{"formula": "CoNiCu", "sg": "P3m1", "case": "(11-20) surface, 6.2 Å film", "xc": "PBEsol", "vacuum work function [eV]": 4.56}